| crystal | space group | theory | remark | formation energy [eV/atom] | experiment |
|---|---|---|---|---|---|
| Hf$_{2}$Au | I4/mmm | SevenNet-l3i5 (machine-learned potential) | - | -0.45 | - |
| Mo3WSi8 | Immm | DFT-PBEsol | - | -0.57 | - |
| 2H-SiGe | - | PET-OMat-S (machine-learned potential) | - | 0.03 | - |
| Cd$_{3}$Mg$_{3}$Zn$_{2}$S$_{5}$Se$_{3}$ | Cm | PET-MAD-S 1.6 (machine-learned potential) | - | -1.12 | - |
| tetragonal ordered In0.25Ga0.25Al0.5Sb | P-4m2, #115 | PBE+rVV10L | doubtful: it includes the strain energy of another functional's geometry | -0.10 | - |
| In2GaTe3 | P-3m1 | MACE-MPA-0 (machine-learned potential) | - | -0.30 | - |
| CoNiBr$_{4}$ | P2/m | RPBE | doubtful: it includes the strain energy of another functional's geometry | -0.32 | - |
| SiSSe | P1 | DFT-PBEsol | - | -0.53 | - |
| CsCl-type TlI | Pm-3m | DFT-r2SCAN | - | -0.85 | TlI (Cmcm): formation enthalpy = -123.8 kJ/mol (298 K) |
| Ga$_{3}$As$_{2}$Sb | Imm2 | DFT-PBEsol | - | -0.23 | - |
| A15 Ta$_{3}$Sn | - | DFT-PBEsol | - | -0.09 | - |
| PtPd$_{2}$NiGe$_{4}$ | Pm | DFT-PBE | doubtful: it includes the strain energy of another functional's geometry | -0.40 | - |